Calculated properties

| Crystal | System | Method | Remark | Result |
|---|---|---|---|---|
| anatase TiO2 with 2 Nd for Ti and 1 O vacancy in 16 formula units | lowest arrangement found, stress-free, space group P1, the ideal anatase cell's axes a ≤ b | PBEsol | not checked against measurements; the anatase cell is partly reconstructed; an anion lies between two sites, so this means little; functionals give different space groups; includes local shifts around the defects | site-averaged Ti polar displacement δa 0.006 Å; average Ti polar off-centering along b 0.017 Å; average Ti polar off-centering along c 0.034 Å |
| perovskite BaTiO3 with 1 Zn for Ba in 8 formula units | stress-free, space group P4mm, pseudocubic axes a ≤ b ≤ c | PBEsol | not checked against measurements; includes local shifts around the defects | site-averaged Ti polar displacement δa 0.000 Å; average Ti polar off-centering along b 0.000 Å; average Ti polar off-centering along c 0.231 Å |
| anatase cell of 16 TiO2 units with lead replacing 1 of the titanium atoms and 2 H in the interstices | lowest in energy of the arrangements tried, cell shape and volume relaxed, space group C2, parent anatase cell axes with a ≤ b | r2SCAN+rVV10 | not checked against measurements; includes local shifts around the defects | site-averaged Ti polar displacement δa 0.021 Å; average Ti polar off-centering along b 0.021 Å; average Ti polar off-centering along c 0.000 Å; ionic polarization calculated from formal charges 2.9 μC/cm2 |
| perovskite BaTiO3 with 2 substitutional N_O and 1 V_O in 8 formula units | most stable configuration found, fully relaxed, P1 symmetry, pseudocubic a ≤ b ≤ c | r2SCAN+rVV10 | not checked against measurements; includes local shifts around the defects | site-averaged Ti polar displacement δa 0.019 Å; average Ti polar off-centering along b 0.122 Å; average Ti polar off-centering along c 0.098 Å |
| superlattice of alternating (001) layers of perovskite BaTiO3 and BaZrO3 | period of 3 and 1 cation planes, no applied stress, Pmc21, pseudocubic lattice vectors with a ≤ b | r2SCAN+rVV10 | not checked against measurements | site-averaged Ti polar displacement δa 0.162 Å; average Ti polar off-centering along b 0.162 Å; average Ti polar off-centering along c 0.000 Å |
| rutile TiO2 with 1 C for Ti in 16 formula units | stress-free, space group Cm, the ideal rutile cell's axes a ≤ b | PBEsol | not checked against measurements; undoped rutile TiO2 comes out much too soft; includes local shifts around the defects | site-averaged Ti polar displacement δa 0.008 Å; average Ti polar off-centering along b 0.041 Å; average Ti polar off-centering along c 0.000 Å |
| perovskite BaTiO3 with 2 In for Ti and 1 O vacancy in 8 formula units | lowest arrangement found, stress-free, space group P1, pseudocubic axes a ≤ b ≤ c | PBEsol | not checked against measurements; includes local shifts around the defects | site-averaged Ti polar displacement δa 0.099 Å; average Ti polar off-centering along b 0.098 Å; average Ti polar off-centering along c 0.041 Å |